DFT results

[r2SCAN] TiBeCu2Se4 [P-42m, tetragonal]: net magnetic moment = 0.00 μB per atom
[r2SCAN] Sn2NbTa5 [P-4m2, tetragonal]: net magnetic moment = 0.00 μB per atom
[r2SCAN] Al5GaSc2 [P4/mmm, tetragonal]: net magnetic moment = 0.00 μB per atom
[r2SCAN] Ti8N7 [P-3m1, trigonal]: net magnetic moment = 0.00 μB per atom
[HSE06] majindeite (Mo3Mg2O8): net magnetic moment = 0.00 μB per atom
[r2SCAN+rVV10] Bi2O2(TeO3) [P1]: net magnetic moment = 0.00 μB per atom
[r2SCAN+rVV10] Cs2Pt [Pn-3m]: net magnetic moment = 0.00 μB per atom
[HSE06] ZnLaSiH [P3m1, trigonal]: net magnetic moment = 0.00 μB per atom
[r2SCAN+rVV10] WSe2 [P63mc]: net magnetic moment = 0.00 μB per atom
[r2SCAN] AlTl2Ge4BO12 [I-4, tetragonal]: net magnetic moment = 0.00 μB per atom
[r2SCAN] YTc5Si [Amm2]: net magnetic moment = 0.00 μB per atom
[r2SCAN] AlSi [P-1, triclinic]: net magnetic moment = 0.00 μB per atom
[r2SCAN] Al2Be3Y3Si [P-62m, hexagonal]: net magnetic moment = 0.00 μB per atom
[r2SCAN+rVV10] Sr2WO4(O2) [P21/c]: net magnetic moment = 0.00 μB per atom
[r2SCAN] Ti2MoC3 [P63/mmc]: net magnetic moment = 0.00 μB per atom
[r2SCAN] PtNiCoSi6 [Imm2, orthorhombic]: net magnetic moment = 0.00 μB per atom
[HSE06] SiC [P-3m1, trigonal]: net magnetic moment = 0.00 μB per atom
[r2SCAN+U] TiMn2O6 [P1, triclinic] (remark: the magnetic order is undecided): net magnetic moment = 0.44 μB per atom
[PBEsol] PtLi3Ge3 [P-4m2, tetragonal]: net magnetic moment = 0.00 μB per atom
[r2SCAN] Si2B3O7N [R32, rhombohedral]: net magnetic moment = 0.00 μB per atom
[r2SCAN+rVV10] InNaO2 [R-3m, rhombohedral]: net magnetic moment = 0.00 μB per atom
[r2SCAN] Ta3Nb [Pm-3n]: net magnetic moment = 0.00 μB per atom
[r2SCAN] BiPdIr2Hf2ScSb2 [Imm2, orthorhombic]: net magnetic moment = 0.00 μB per atom
[PBEsol] SnIn3 [Pm-3m, cubic]: net magnetic moment = 0.00 μB per atom
[HSE06+D3] GeAsTe [Pnna]: net magnetic moment = 0.00 μB per atom
[r2SCAN] NiZn2 [Cmmm]: net magnetic moment = 0.00 μB per atom
[HSE06] TiGe7O16 [Cmmm, orthorhombic]: net magnetic moment = 0.00 μB per atom
[r2SCAN] Fe4Ni3 [P-1]: net magnetic moment = 1.91 μB per atom
[r2SCAN] InLa2F [P4/nmm, tetragonal]: net magnetic moment = 0.00 μB per atom
[r2SCAN+U] NaCrSe2O6 [P3, trigonal] (remark: the magnetic order is undecided): net magnetic moment = 0.10 μB per atom
[HSE06] TaMn2ZnON3 [Cm, monoclinic]: net magnetic moment = 0.00 μB per atom
[r2SCAN] Mg4RhCu [I422]: net magnetic moment = 0.00 μB per atom